At the r2SCAN-D4//ωB97X-D3(BJ) level, MoBr4 + HCl → MoBr3Cl + HBr (gas-phase protonolysis) (remark: the same calculation in ωB97M-V missed its lab check on transition metals' reaction enthalpies) shows a reaction enthalpy ΔHr (298 K) of 6.1 kJ mol⁻¹.
According to r2SCAN-D4//ωB97X-D3(BJ), the formation of SiCl3 and HF from SiHCl3 and a free F atom via gas-phase abstraction has a reaction enthalpy ΔHr (298 K) of -190.4 kJ mol⁻¹.
At the r2SCAN-D4//ωB97X-D3(BJ) level, TiH2Br2 + H2 → TiH3Br + HBr (gas-phase protonolysis) (remark: the same calculation in ωB97M-V missed its lab check on transition metals' reaction enthalpies) shows a reaction enthalpy ΔHr (298 K) of 209.5 kJ mol⁻¹.
According to PW6B95-D3(BJ)//ωB97X-D3(BJ), gas-phase protolytic ligand exchange between NbBr5 and (CH3)2NNH2 forming Nb(CH3N(CH3)NH)Br4 and HBr (remark: the same calculation in ωB97M-V missed its lab check on transition metals' reaction enthalpies) has a reaction enthalpy ΔHr (298 K) of -34.1 kJ mol⁻¹.
At the PBE0-D3(BJ)//ωB97X-D3(BJ) level, the gas-phase reaction Mo(CH2CHCH2)Cp(CO)2 + AlH(CH3)2 → MoHCp(CO)2 + Al(CH2CHCH2)(CH3)2 (remark: not checked against measurements) shows a reaction enthalpy ΔHr (298 K) of 131.7 kJ mol⁻¹.
According to ωB97M-V//ωB97X-D3(BJ), NiHCl + H2 → NiH2 + HCl (gas-phase protonolysis) (remark: this method missed its lab check on transition metals' reaction enthalpies; a ground state's spin is unsure) has a reaction enthalpy ΔHr (298 K) of 135.0 kJ mol⁻¹, a reaction Gibbs free energy (T = 100 °C, p = 1 bar) of 130.6 kJ mol⁻¹, a reaction Gibbs free energy (T = 200 °C, p = 1 bar) of 129.7 kJ mol⁻¹, a reaction Gibbs free energy (T = 300 °C, p = 1 bar) of 128.9 kJ mol⁻¹ and a reaction Gibbs free energy (T = 400 °C, p = 1 bar) of 128.3 kJ mol⁻¹.
At the PBE0-D3(BJ)//ωB97X-D3(BJ) level, the gas-phase abstraction Rh(cod)Cp + Br → Rh(cyclo[CH2CH2CHCHCH2CHCHCH])Cp + HBr (cod: 1,5-cyclooctadiene) (remark: the same calculation in ωB97M-V missed its lab check on transition metals' reaction enthalpies) shows a reaction enthalpy ΔHr (298 K) of 0.1 kJ mol⁻¹.
According to r2SCAN-D4//ωB97X-D3(BJ), the gas-phase protolysis MoO2(acac)2 + HI → MoO2(acac)I + Hacac (Hacac: acetylacetone (enol), acac: acetylacetonate) (remark: the same calculation in ωB97M-V missed its lab check on transition metals' reaction enthalpies) has a reaction enthalpy ΔHr (298 K) of 18.9 kJ mol⁻¹.
According to ωB97M-V//ωB97X-D3(BJ), the vapor-phase oxidative addition (OA) step Co(CH2CHCH2)(CO)2 + CH3CH2I → Co(CH2CHCH2)(C2H5)I(CO)2 (remark: this method missed its lab check on transition metals' reaction enthalpies; the path may end in a higher isomer of the product) has a reaction enthalpy ΔHr (298 K) of -48.2 kJ mol⁻¹, a reaction Gibbs free energy (T = 100 °C, p = 1 bar) of 24.2 kJ mol⁻¹, a reaction Gibbs free energy (T = 200 °C, p = 1 bar) of 43.6 kJ mol⁻¹, a reaction Gibbs free energy (T = 300 °C, p = 1 bar) of 62.9 kJ mol⁻¹ and a reaction Gibbs free energy (T = 400 °C, p = 1 bar) of 81.9 kJ mol⁻¹.
At the r2SCAN-D4//ωB97X-D3(BJ) level, the gas-phase oxidative addition W(CO)5 + CH3OH → WH(CH3O)(CO)5 (remark: the same calculation in ωB97M-V missed its lab check on transition metals' reaction enthalpies; the path may end in a higher isomer of the product) shows a reaction enthalpy ΔHr (298 K) of -19.1 kJ mol⁻¹.
According to PBE0-D3(BJ)//ωB97X-D3(BJ), the gas-phase oxidative addition Pt(acac)2 + CH3CH2I → Pt(C2H5)(acac)2I (acac: acetylacetonate) (remark: the same calculation in ωB97M-V missed its lab check on transition metals' reaction enthalpies) has a reaction enthalpy ΔHr (298 K) of -35.6 kJ mol⁻¹.
According to PW6B95-D3(BJ)//ωB97X-D3(BJ), the vapor-phase oxidative addition (OA) step IrH(CO)3 + CH3OH → IrH2(CH3O)(CO)3 (remark: the same calculation in ωB97M-V missed its lab check on transition metals' reaction enthalpies) has a reaction enthalpy ΔHr (298 K) of 17.5 kJ mol⁻¹.
According to ωB97M-V//ωB97X-D3(BJ), the gas-phase protolysis Ti(CH3)(NH2)Cp2 + NH3 → Ti(NH2)2Cp2 + CH4 (remark: this method missed its lab check on transition metals' reaction enthalpies) has a reaction enthalpy ΔHr (298 K) of -54.0 kJ mol⁻¹, a reaction Gibbs free energy (T = 100 °C, p = 1 bar) of -54.2 kJ mol⁻¹, a reaction Gibbs free energy (T = 200 °C, p = 1 bar) of -54.2 kJ mol⁻¹, a reaction Gibbs free energy (T = 300 °C, p = 1 bar) of -54.2 kJ mol⁻¹ and a reaction Gibbs free energy (T = 400 °C, p = 1 bar) of -54.2 kJ mol⁻¹.
According to ωB97M-V//ωB97X-D3(BJ), the gas-phase abstraction Ru(CH3)Cp(CO)2 + CH3 → Ru(CH2)Cp(CO)2 + CH4 (remark: this method missed its lab check on transition metals' reaction enthalpies) has a reaction enthalpy ΔHr (298 K) of -22.9 kJ mol⁻¹, a reaction Gibbs free energy (T = 100 °C, p = 1 bar) of -25.4 kJ mol⁻¹, a reaction Gibbs free energy (T = 200 °C, p = 1 bar) of -25.9 kJ mol⁻¹, a reaction Gibbs free energy (T = 300 °C, p = 1 bar) of -26.4 kJ mol⁻¹ and a reaction Gibbs free energy (T = 400 °C, p = 1 bar) of -26.8 kJ mol⁻¹.
At the PBE0-D3(BJ)//ωB97X-D3(BJ) level, the gas-phase reaction RuCp2 + Si(OH)(OSiH3)3 → RuCp(OH) + Si(OSiH3)3(cyclo[CHCHCHCHCH]) (second reactant: a molecular model of a lone silanol; surface modeled: silica) (remark: not checked against measurements) shows a reaction enthalpy ΔHr (298 K) of 346.4 kJ mol⁻¹.
At the r2SCAN-D4//ωB97X-D3(BJ) level, the gas-phase reaction Rh(Me-amd)(CO)2 + CH3OH → RhH(Me-amd)(CH3O)(CO)2 (Me-amd: N,N'-dimethylacetamidinate) (remark: the same calculation in ωB97M-V missed its lab check on transition metals' reaction enthalpies; a species has a lower, rearranged form) shows a reaction enthalpy ΔHr (298 K) of 57.6 kJ mol⁻¹.
At the ωB97M-V//ωB97X-D3(BJ) level, the gas-phase ligand-exchange reaction InH2(CH3) + AlH3 → InH3 + AlH2(CH3) (remark: not checked against measurements) shows a reaction enthalpy ΔHr (298 K) of -25.5 kJ mol⁻¹, a reaction Gibbs free energy (T = 100 °C, p = 1 bar) of -25.2 kJ mol⁻¹, a reaction Gibbs free energy (T = 200 °C, p = 1 bar) of -25.1 kJ mol⁻¹, a reaction Gibbs free energy (T = 300 °C, p = 1 bar) of -25.0 kJ mol⁻¹ and a reaction Gibbs free energy (T = 400 °C, p = 1 bar) of -25.0 kJ mol⁻¹.
According to PW6B95-D3(BJ)//ωB97X-D3(BJ), the gas-phase ligand exchange Ti(CH3)2CpCl + Al(CH3)3 → Ti(CH3)3Cp + Al(CH3)2Cl (remark: not checked against measurements) has a reaction enthalpy ΔHr (298 K) of 34.0 kJ mol⁻¹.
According to r2SCAN-D4//ωB97X-D3(BJ), the gas-phase protolysis TaI5 + (CH3)2NNH2 → Ta(CH3N(CH3)NH)I4 + HI (remark: the same calculation in ωB97M-V missed its lab check on transition metals' reaction enthalpies) has a reaction enthalpy ΔHr (298 K) of -33.4 kJ mol⁻¹.
According to PW6B95-D3(BJ)//ωB97X-D3(BJ), the gas-phase ligand-exchange reaction CrO2Cl2 + SiH2I2 → CrO2ClI + SiH2ClI (remark: not checked against measurements) has a reaction enthalpy ΔHr (298 K) of -27.0 kJ mol⁻¹.
At the ωB97M-V//ωB97X-D3(BJ) level, the vapor-phase oxidative addition (OA) step Ru(CO)4 + HBr → RuHBr(CO)4 (remark: this method missed its lab check on transition metals' reaction enthalpies) shows a reaction enthalpy ΔHr (298 K) of -173.6 kJ mol⁻¹, a reaction Gibbs free energy (T = 100 °C, p = 1 bar) of -117.0 kJ mol⁻¹, a reaction Gibbs free energy (T = 200 °C, p = 1 bar) of -101.6 kJ mol⁻¹, a reaction Gibbs free energy (T = 300 °C, p = 1 bar) of -86.1 kJ mol⁻¹ and a reaction Gibbs free energy (T = 400 °C, p = 1 bar) of -70.8 kJ mol⁻¹.
At the r2SCAN-D4//ωB97X-D3(BJ) level, the gas-phase protolysis Ru(CH2CHCH2)2(cod) + N2H4 → Ru(CH2CHCH2)(NH2NH)(cod) + CH3CHCH2 (cod: 1,5-cyclooctadiene) (remark: the same calculation in ωB97M-V missed its lab check on transition metals' reaction enthalpies) shows a reaction enthalpy ΔHr (298 K) of 1.8 kJ mol⁻¹.
At the CCSD(T)//ωB97X-D3(BJ) level, the gas-phase protolysis AlHF2 + H2 → AlH2F + HF shows a reaction enthalpy ΔHr (298 K) of 176.1 kJ mol⁻¹.
According to PW6B95-D3(BJ)//ωB97X-D3(BJ), the homogeneous gas reaction TiCl4 + SiHCl → Ti(SiHCl2)Cl3 (bond insertion) (remark: the same calculation in ωB97M-V missed its lab check on transition metals' reaction enthalpies) has a reaction enthalpy ΔHr (298 K) of -127.7 kJ mol⁻¹.